Simulation summary

the gas-phase dissociative electron attachment e⁻ + GaF3(OMe2) → GaF3⁻ + Me2O was studied in ωB97M-V//ωB97X-D3(BJ) (remark: not checked against measurements), where its thermochemical threshold at 0 K equals -0.56 eV.

The reaction Si-N + H2O → Si-OH + H-N of one molecule with one Si-N bond in hydrogenated silicon nitride glass (SiN:H, H atomic fraction 20%) represented by Si₄₄N₆₂H₂₆ (at one 1.79 Å bond picked for a low transition state and for a low product, with the attacked Si bonded to 1 H and 3 N, and the leaving N to 1 H and 2 Si at angles of 109° and 136° to the bond) was studied in transition-state theory on r2SCAN+rVV10 (remark: not checked against measurements; the glass is a bond-switching model; may be several orders of magnitude too high; includes a lasting rearrangement of the glass; no tunnelling or back reaction), where its log10 per-bond rate (s⁻¹, equilibrated with 1 bar of gas, 25 °C) equals 2.5.

a freestanding (111)-oriented monoclinic ZrO₂ (P21/c) thin film with a thickness of 5 cation layers (substitutional NH on O sites, 4 per side per 49 Å² cell) was studied in r2SCAN+rVV10 (remark: not checked against measurements; sensitive to the arrangement of H; the k-mesh can miss a band edge), where its bulk-referenced electron affinity (average of the two surfaces) equals 1.45 eV.

1/2[110](001) slip in cubic Cu₃Au (Pm3̄m) (glide plane in the 1.87 Å interlayer gap) was studied in PBEsol on r2SCAN geometries (remark: not checked against measurements), where its unstable stacking energy, atoms relaxed only perpendicular to the fault plane equals 770 mJ/m² and its GSFE at full slip (normal relaxation only) equals 43.7 mJ/m².

N(CH₃)₂* on Al-terminated γ-TiAl(110) (supercell area of 1.37 nm²) was studied in optB88-vdW//rev-vdW-DF2 (remark: not checked against measurements), where its mean energy of formation per adspecies at a surface density of 0.7 nm⁻², relative to CH₄(g), NH₃(g) and H₂(g) equals 0.82 eV, its mean energy of formation per adspecies at a surface density of 1.5 nm⁻², relative to CH₄(g), NH₃(g) and H₂(g) equals 0.83 eV, its mean energy of formation per adspecies at a surface density of 2.2 nm⁻², relative to CH₄(g), NH₃(g) and H₂(g) equals 0.89 eV, its mean energy of formation per adspecies at a surface density of 2.9 nm⁻², relative to CH₄(g), NH₃(g) and H₂(g) equals 0.92 eV, its mean energy of formation per adspecies at a surface density of 3.7 nm⁻², relative to CH₄(g), NH₃(g) and H₂(g) equals 0.99 eV and its mean energy of formation per adspecies at a surface density of 4.4 nm⁻², relative to CH₄(g), NH₃(g) and H₂(g) equals 1.06 eV.

Within r2SCAN+rVV10, the reaction MoOCl4 → MoOCl3* + Cl* at a full inhibitor layer of aniline (bound by aniline → C6H6N* + ½ H2; 2.6 per nm²) on clean (110) facet of Mo (surface cell area 1.54 nm²) (remark: not checked against measurements; the inhibitors move aside, over an unknown barrier; the top may be a constrained point on the way into the layer) is found to have a transition-state energy relative to the separated reactants of -0.69 eV.

Within r²SCAN, Pt on Al's site in α-Al2O3 (R-3c) (charge -3) is found to have an O Bader charge (mean of 2 atoms, 2.0 Å from defect centre) of -1.52 e, a net atomic charge from Bader analysis for one O atom 2.4 Å from the center of the defect of -1.62 e, a net atomic charge from Bader analysis for one Al atom 2.4 Å from the center of the defect of 2.49 e, an O Bader charge (mean of 2 atoms, 2.7 Å from defect centre) of -1.66 e, a net atomic charge from Bader analysis for one Al atom 2.7 Å from the center of the defect of 2.51 e and an Al Bader charge (mean of 2 atoms, 2.8 Å from defect centre) of 2.50 e.

Ba:ZrO₂ in the antipolar Pbca phase, 3.12 cation% Ba, with compensating V_O on 1.56% of O sites (coherent with the (111) plane of the polar phase at +1% biaxial strain, in its own most stable orientation, one SQS supercell (Zr₃₁BaO₆₃)) was studied in LDA (remark: not checked against measurements), where its shortest pseudocubic lattice parameter equals 5.025 Å, its intermediate-length cell edge in the pseudocubic setting equals 5.083 Å and its maximum pseudocubic lattice parameter equals 5.253 Å.

Within r²SCAN, an O atom (bonded to 2 In and 2 Zn; 3.18 Å from the defect) at an O vacancy holding one H (charge -1; as H on metal; the missing O was bonded to 4 In; nearest metals In at 1.9 Å, In at 2.2 Å, In at 2.3 Å, In at 2.7 Å and Zn at 2.9 Å) in non-crystalline In-Zn oxide of metal composition In:Zn = 1:2 (remark: such values missed their lab check; a learned potential made the glass; it may ionize in a larger cell; metals trap two of the electrons, and in HSE06 such forms are almost never as stable as charge +1; the sign means little, as η is near 1) is found to have a ¹⁷O quadrupolar coupling constant C_Q of 2.01 MHz and an EFG asymmetry parameter η of 0.97.

Randomly distributed substitutional O on N sites in cubic tantalum nitride (TaN) (Fm3̄m) (12% of N sites, equivalent to 5.8 per 100 total lattice sites) was studied in GGA-PBEsol (remark: the perfect host distorts too; many defects may have changed form on relaxing; a cell changed shape, which a film might not allow; not fully relaxed), where its g(EF), electronic density of states per atom at the Fermi level equals 0.31 states/(eV atom).

the reaction InFBr₂(g) + e⁻ → InFBr⁻(g) + Br(g) was studied in r2SCAN-D4//ωB97X-D3(BJ) (remark: not checked against measurements), where its thermochemical threshold at 0 K equals -0.02 eV.

An O atom (bonded to 2 In and 1 Ga at 1.82 to 2.15 Å) (the lower in coupling of 2 such) in non-crystalline In-Ga oxide of metal composition In:Ga = 1:2 (defect-free quenched configuration #2) was studied in HSE06 on r2SCAN geometries (remark: such values missed their lab check; a learned potential made the glass), where its ¹⁷O quadrupolar coupling constant C_Q equals 4.34 MHz.

SiH₃SiH₂SiH₂ on Br-covered, Si-terminated TiSi₂(111) (C54 phase, Br coverage 8.8 nm⁻²) (supercell area of 1.36 nm²) was studied in RPBE//rev-vdW-DF2 (remark: the same calculation in rev-vdW-DF2 missed its lab check on clean surfaces; the surface itself rearranges; the layer rearranges into a higher form than its reference, and a lower one may exist; the layer has a lower arrangement that the search missed; the search may have missed a lower arrangement of the layer; may include a further rebuilding of the surface; the layer is metastable), where its formation energy (reference species: SiH₄(g), H₂(g)) equals 1.32 eV and its change in adsorption energy relative to the clean surface (positive = weaker binding) equals 0.90 eV.

gaseous ZrCpMe (name: (cyclopentadienyl)(methyl)zirconium) was studied in ωB97M-V//ωB97X-D3(BJ), where its Zr 4d AO contribution to the ionized MO (vertical ionization) equals 49 %, its Zr 5s AO contribution to the ionized MO (vertical ionization) equals 44 %, its C 2p AO contribution to the ionized MO (vertical ionization) equals 5 % and its RMS radius of the orbital vacated by vertical ionization equals 1.9 Å.

RhGa3 (P42/mnm) (r2SCAN structure) was studied in HSE06 + Boltzmann transport with a constant relaxation time (remark: the same calculation in r2SCAN missed its lab check on Hall coefficients for a constant mean free path; a component's sign depends on the scattering that is assumed), where its 295 K ordinary Hall coeff. (low field, B along a, − for electrons, + for holes) equals -0.488 ×10⁻¹⁰ m³/C, its ordinary part of the weak-field Hall coefficient at 295 K for H//c (RH < 0 if electron-like) equals -35.8 ×10⁻¹⁰ m³/C and its low-field ordinary Hall constant at 295 K, averaged over field directions (positive if hole-like) equals -12.3 ×10⁻¹⁰ m³/C.

Within transition-state theory on HSE06-D3(BJ)//r2SCAN+rVV10, the reaction PH3(g) → PH2* + H* (dissociative adsorption) at the two atoms of one dimer (bare Ge and bare Ge) on adsorbate-free Ge-terminated Si(001) surface with 2×1 periodicity (2.36 nm² supercell) (remark: r2SCAN+rVV10 missed its lab check on barriers) is found to have a log10 of the reaction rate per free site in s⁻¹ from the gas at 1 Torr and 400 °C of 3.3, a log10 of the reaction rate per free site in s⁻¹ from the gas at 1 Torr and 600 °C of 3.1, a log10 of the reaction rate per free site in s⁻¹ from the gas at 1 Torr and 800 °C of 3.0, a log10 of the reaction rate per free site in s⁻¹ from the gas at 1 Torr and 1000 °C of 3.0, a log10 k (s⁻¹) for barrier crossing from the adsorbed state, 400 °C of 5.3 and a log10 k (s⁻¹) for barrier crossing from the adsorbed state, 600 °C of 6.9.